Computed values

AlF3 in the amorphous phase, reaction Al* + 3 F* + Hhfac(g) → Al vacancy + AlF2(hfac)(g) + HF(g) at a top Al atom (originally bonded to 5 F), A = 1.39 nm² per surface cell / ωB97M-V//r²SCAN+rVV10 (remark: r2SCAN+rVV10 missed its lab check on which materials etch; one site of one small amorphous model) / ΔE_overall per atom removed 3.27 eV
surface-fluorinated α-Al2O3(0001), 10.2 F nm⁻², reaction Al* + 3 F* + H2(g) → Al vacancy + AlHF2(g) + HF(g) at a top Al atom (originally bonded to 3 F and 3 O), 1.37 nm² cell of a rebuilt version of the surface / ωB97M-V//r²SCAN+rVV10 (remark: r2SCAN+rVV10 missed its lab check on which materials etch; the starting site has a lower form; the surface has many rebuilt forms, and lower ones may exist) / ΔE_overall per atom removed 6.09 eV
ZnF2 (110), reaction Zn* + 2 F* + CO(g) → Zn vacancy + ZnF2(CO)(g) at a top Zn atom (originally bonded to 5 F), A = 1.65 nm² per surface cell / HSE06-D3(BJ)//r²SCAN+rVV10 (remark: not checked against measurements) / ΔE_overall per atom removed 3.35 eV
surface-fluorinated wurtzite ZnO(10-10), θ(F) = 11.9 nm⁻², reaction Zn* + 2 F* + Hacac(g) → Zn vacancy + ZnF(acac)(g) + HF(g) at a top Zn atom (originally bonded to 4 F and 1 O), A = 1.34 nm² per surface cell / RPBE//r²SCAN+rVV10 (remark: r2SCAN+rVV10 missed its lab check on which materials etch; the surface is metastable, as it has a lower form) / ΔE_overall per atom removed 1.14 eV
MgF2 (110), reaction Mg* + 2 F* + Hhfac(g) → Mg vacancy + MgF(hfac)(g) + HF(g) at a top Mg atom (originally bonded to 5 F), A = 1.58 nm² per surface cell / RPBE//r²SCAN+rVV10 (remark: r2SCAN+rVV10 missed its lab check on which materials etch) / ΔE_overall per atom removed 3.64 eV
amorphous HfF4, reaction Hf* + 4 F* + 2 HCl(g) → Hf vacancy + HfF2Cl2(g) + 2 HF(g) at a top Hf atom (originally bonded to 6 F), 1.39 nm² cell / ωB97M-V//r²SCAN+rVV10 (remark: r2SCAN+rVV10 missed its lab check on which materials etch; one site of one small amorphous model) / ΔE_overall per atom removed 3.42 eV
GaF3(01-12) at its fivefold site, reaction Ga* + 3 F* + 3 SiI4(g) → Ga vacancy + GaI3(g) + 3 SiFI3(g) at a top Ga atom (originally bonded to 5 F), 2.01 nm² cell / RPBE//r²SCAN+rVV10 (remark: r2SCAN+rVV10 missed its lab check on which materials etch) / ΔE_overall per atom removed -0.85 eV
HfF4 (100), reaction Hf* + 4 F* + 3 H2(g) → Hf vacancy + HfH3F(g) + 3 HF(g) at a top Hf atom (originally bonded to 6 F), A = 1.52 nm² per surface cell / HSE06-D3(BJ)//r²SCAN+rVV10 (remark: r2SCAN+rVV10 missed its lab check on which materials etch) / ΔE_overall per atom removed 9.62 eV
CaO(100) at zero adsorbate coverage, reaction Ca* + 2 H(Me2amd)(g) → Ca vacancy holding 2 H + Ca(Me2amd)2(g) (Me2amd = N,N'-dimethylacetamidinate) at a top Ca atom (originally bonded to 5 O), A = 1.37 nm² per surface cell / RPBE//r²SCAN+rVV10 (remark: r2SCAN+rVV10 missed its lab check on which materials etch) / ΔE_overall per atom removed 0.97 eV
CoCl2 (10-14), reaction Co* + 2 Cl* + CH3OH(g) → Co vacancy + CoCl(OCH3)(g) + HCl(g) at a top Co atom (originally bonded to 5 Cl), A = 1.49 nm² per surface cell / RPBE//r²SCAN+rVV10 (remark: r2SCAN+rVV10 missed its lab check on which materials etch) / ΔE_overall per atom removed 1.48 eV
Co(0001) with an adatom, reaction Co* + 2 CH3COOH(g) → Co(CH3COO)2(g) + H2(g) at the added Co atom (originally bonded to 3 Co), A = 1.31 nm² per surface cell / r²SCAN+rVV10 (remark: not checked against measurements; another spin state is close in energy) / ΔE_overall per atom removed 0.31 eV
bulk MnCl2 [R-3m], etch reaction MnCl2(s) + Hhfac(g) → MnCl(hfac)(g) + HCl(g) / r²SCAN+rVV10 / ΔE_overall per atom removed 2.11 eV